Computed values

Within BLYP, zinc substituting for tungsten (ZnW) in BaWO4 (barium tungstate) in C2/c (1 in 4) (remark: doubtful: it includes the strain energy of another functional's geometry) is found to have an energy of substitution of 11.37 eV.

ScPd7Ge2 in I4/mmm was studied in optPBE-vdW (remark: doubtful: it includes the strain energy of another functional's geometry), where its formation energy from the elements equals -0.60 eV/atom.

A neutral indium monovacancy (VIn) in MgRhIn2 in Cmcm (24-atom cell) was studied in PBEsol, where its electronic density of states near the Fermi level (within about 0.4 eV) equals 0.403 states/eV per atom.

Within PBEsol, the (110) surface of Gd2AgZn in P4/mmm (5.1 Å film) is found to have an electronic density of states near the Fermi level (within about 0.2 eV) of 1.898 states/eV per atom, a spin polarization P close to the Fermi level of -15.40 % and a largest local spin magnetic moment μ_spin of 7.074 μ_B.

The (0001) face of Mg6IrPd2 in P-3m1 (8.5 Å film) was studied in PBEsol, where its calculated band gap equals 0.00 eV.

Ca2OCl2 in P-3m1 was studied in PBEsol+D3, where its average volume per atom equals 19.9 Å³ per atom.

Within r²SCAN, β-bismuth niobate (remark: doubtful: it includes the strain energy of another functional's geometry) is found to have a formation energy from the elements of -2.35 eV/atom.

The (101) surface of V3Mo2Rh in P4/mmm (11.5 Å film) was studied in LDA (remark: doubtful: it includes the strain energy of another functional's geometry), where its surface formation energy equals 3.30 J/m2.

CdZn2Te3 in Imm2 was studied in PET-OMat-S (machine-learned potential), where its VRH shear modulus G equals 18.46 GPa, its polycrystalline Young's modulus (Hill) equals 47.88 GPa, its Poisson's ratio from the Hill-averaged bulk and shear moduli equals 0.297, its isotropic aggregate V_P equals 3.419 km/s, its transverse acoustic velocity v_T in polycrystalline form equals 1.837 km/s and its Debye temperature from elastic wave velocities equals 193.0 K.

A (110) film of Sc2CuS (about 10 Å thick (on the ordered crystal's own axes), with Lu for the outermost Sc) was studied in PBEsol, where its electronic density of states near the Fermi level (within about 0.2 eV) equals 0.731 states/eV per atom.

Mo4CoGaSe5S3 in Cm was studied in PBEsol, where its net spin moment equals 0.14 μB per atom.

Within PBEsol, MgYNiCu in F-43m is found to have an average volume per atom of 17.0 Å³ per atom.